Simulation summary

crystal; symmetry; method; lowest zone-center optical phonon frequency (negative if imaginary) [cm-1]
HgO2; Pa-3; HSE06; 50.86